Simulation summary

We ran r²SCAN on M'-LuTaO4 and found that its calculated smallest direct gap is 4.896 eV.

We ran PET-OMat-S (machine-learned potential) on Sc2ZrPdPt2 (space group C2/c) (remark: doubtful: the cell and its end members may not have kept one structure) and found that its energy of mixing from Sc2ZrPt3 and Sc2ZrPd3 in the Immm structure is 2.904 meV/atom.

We ran r²SCAN on Nb2O5 (space group C2/m) and found that its longest distance from Nb to its first shell of neighbours is 2.138 Å.

We ran GGA-PBEsol on KInW2O8 (space group P-3m1) and found that its shear modulus (Hill average) is 16.10 GPa, its Young's modulus (Hill average) is 41.31 GPa, its elastic constant C11 is 82.72 GPa, its elastic constant C12 is 39.31 GPa and its elastic constant C13 is 13.38 GPa.

We ran GGA-PBEsol on MnCo2Al (space group Fm-3m) (+2.4% biaxial strain in the (111) plane) and found that its volume is 11.5 Å³ per atom.

When SrNiAuGa (space group R3m) is calculated with HSE, the density of states within about 0.2 eV of the Fermi level is 0.450 states/eV per atom and the mean Fermi velocity is 7.261 10⁵ m/s.

When V3Mo (space group P4/mmm) is calculated with PBEsol+DMFT, the largest lasting moment of a d shell in the paramagnet is 0.403 μB, the largest instantaneous moment of a d shell is 1.924 μB and the mass enhancement of the quasiparticles is 1.298.

When Mg2Al2Te4Se (space group P-3m1) (-0.5% uniaxial strain along [1-100]) is calculated with HSE06+D3, the lattice constant a is 4.116 Å, the lattice constant c is 17.30 Å, the density is 4.513 g/cm³, the mean distance to the nearest neighbour is 2.646 Å, the shortest distance from Se to its first shell of neighbours is 2.821 Å and the longest distance from Se to its first shell of neighbours is 2.833 Å.